| formula | space group | system | theory | mean atomic volume [Å3/atom] |
|---|---|---|---|---|
| CoNi2GeAl2 | P4mm | uniaxial strain ε = +1.2% along [110] | PET-OMat-S (machine-learned potential) | 12.2 |